[DFT-PBE] NdTi2Co10 in Immm: length of lattice vector a = 4.688 Å, cell length b = 8.391 Å, cell parameter along the c axis = 8.559 Å
[rev-vdW-DF2] SnZnTe2 in R3m, No. 160: formation energy from the elements = -0.25 eV per atom
[PET-OMAD-S (machine-learned potential)] PtAl4 in Ccce: volume = 17.3 Å³ per atom
[DFT-PBEsol] ordered AlSb0.25P0.75 in P-43m, No. 215, +2% uniaxial strain along [001], other dimensions held: lowest ω_opt(Γ) (< 0 if imaginary) = 99.19 1/cm
[DFT-PBE] ZrTiNbN3 in Imm2, -1.5% uniaxial strain along [100]: length of lattice vector a = 3.074 Å, cell length b = 4.438 Å, cell parameter along the c axis = 9.495 Å, ρ = 7.024 g cm⁻³, average nearest-neighbor distance = 2.169 Å, shortest center-to-vertex distance in the Ti coordination polyhedron = 2.115 Å
[DFT-PBEsol] AlInO2Se in P2/m, No. 10, at 10 GPa: calculated direct gap Eg,dir = 0.923 eV
[GFN1-xTB (tight binding)] ordered AlP0.25As0.75 in I-42m, No. 121: stiffness matrix element C44 = 41.78 GPa
[MACE-MPA-0 (machine-learned potential)] Co3IrSi4 in R3, No. 146: G_Hill = 115.3 GPa, Young's modulus E in the Hill approximation = 300.2 GPa, stiffness matrix element C11 = 396.9 GPa, stiffness matrix element C12 = 165.7 GPa, stiffness matrix element C13 = 176.5 GPa, stiffness matrix element C33 = 435.8 GPa
[DFT-PBE] Hf2W2AlC3 in P-3m1, No. 164, +3% biaxial strain in the (0001) plane: volume = 13.9 Å³ per atom
[MACE-MPA-0 (machine-learned potential)] Au2SrSnO4 in P-3m1: G_Hill = 17.89 GPa, Young's modulus E in the Hill approximation = 48.62 GPa, stiffness matrix element C11 = 67.97 GPa, stiffness matrix element C12 = 34.43 GPa, stiffness matrix element C13 = 48.49 GPa, stiffness matrix element C33 = 175.9 GPa
[DFT-PBEsol] ordered Ge0.5Sn0.5VC in P3m1, No. 156 (remark: doubtful: it includes the strain energy of another functional's geometry): formation energy from the elements = 0.49 eV per atom
[hybrid DFT (HSE06)] CuAlTe2 in I-42d, No. 122, +1.2% uniaxial strain along [110]: calculated direct gap Eg,dir = 1.911 eV [lab value: unstrained CuAlTe2 (I-42d): band gap = 2.06 eV]
[DFT-PBE] Na2FeCdAs2 in P-4m2, No. 115, spins alternating (001) planes: electronic DOS in a window of about ±0.4 eV centered on the Fermi energy = 0.589 states/eV per atom, max. atomic spin moment ms = 3.035 μ_B
[PBE0@PBE] ordered In0.75Ga0.25S in P3m1, No. 156, on the lattice of In3GaSe4: calculated direct gap Eg,dir = 1.772 eV
[DFT-PBE] La2Lu2Si3 in P-6m2, at 1.5 GPa: electronic DOS in a window of about ±0.2 eV centered on the Fermi energy = 1.063 states/eV per atom
[DFT-PBEsol] YbC6 in P6_3/mmc, No. 194, -2.25% biaxial strain in the (0001) plane, other dimensions held: lowest ω_opt(Γ) (< 0 if imaginary) = 60.20 1/cm
[PET-OMAD-S (machine-learned potential)] Hf3Cu4Ge2 in P-62m, No. 189: formation energy from the elements = -0.48 eV per atom
[PBE+D3(BJ)] AlB6N6As in Fmm2, No. 42: ρ = 2.764 g cm⁻³, average nearest-neighbor distance = 1.495 Å, length of lattice vector a = 2.649 Å, cell length b = 6.747 Å, cell parameter along the c axis = 33.73 Å, ⟨d⟩ from the As site to its 3 NNs = 1.908 Å
[SevenNet-l3i5 (machine-learned potential)] Sr2NbZrO6 in P4/mmm: bulk modulus = 155 GPa
[DFT-PBEsol] ordered Sn0.5Ge0.5 in Imm2, No. 44, +2% uniaxial strain along [010]: electronic DOS in a window of about ±0.2 eV centered on the Fermi energy = 0.094 states/eV per atom, strain energy per atom = 2.467 meV atom⁻¹, uniaxial stress (tension positive) = 1.443 GPa
[rVV10] ScVBr6 in P-31m, +2% uniaxial strain along [1-100], other dimensions held: average nearest-neighbor distance = 2.588 Å, shortest center-to-vertex distance in the V coordination polyhedron = 2.574 Å, longest V–neighbour distance in the first coordination sphere = 2.577 Å
[MACE-MPA-0 (machine-learned potential)] GaAs, +1.5% biaxial strain in the (110) plane: strain energy per atom = 4.163 meV atom⁻¹, mean biaxial stress (tension positive) = 1.831 GPa
[r2SCAN+rVV10] ordered LiBr0.5I0.5 in R3m, No. 160: calculated energy gap = 4.62 eV
[DFT-PBEsol] In2GaAl3P3As3 in Cm, No. 8: formation energy from the elements = -0.36 eV per atom